With HSE06, we obtain for triclinic Nb3O10V in P1, #1 (+0.8% biaxial strain in the (001) plane) a calculated Eg of 3.42 eV. Calculations on orthorhombic As4HfNi8Zr in Cmmm, #65 (-1% biaxial strain in the (100) plane) with PBEsol yield a calculated Eg of 0.00 eV. With WC, we obtain for CdHg3S2TeSe in Imm2 (Imm2 order with 100% unlike pairs) a calculated Eg of 0.00 eV. Calculations on an isolated sheet of zirconium nitride iodide with HSE06 yield a calculated Eg of 2.86 eV. Calculations on tetragonal GeNb7 in I4/mmm, #139 (+3% uniaxial strain along [110]) with SOGGA yield a calculated Eg of 0.00 eV. Calculations on LuNiZn4 in F-43m with LDA yield a calculated Eg of 0.00 eV. Calculations on rhombohedral Ge3Si2 in R3m, #160 (at 4.5 GPa) with HSE06 yield a calculated Eg of 1.01 eV. Measurements on Si0.4Ge0.6 (alloy, amorphous) find an optical gap of 1.53 eV (film, hydrogenated (about 10 at.% H), E04 gap (absorption 10^4 cm-1), photothermal deflection spectroscopy). Calculations on KLiCrO4 in I-4 (+2% biaxial strain in the (001) plane, other dimensions held) with HSE06 yield a calculated Eg of 4.58 eV.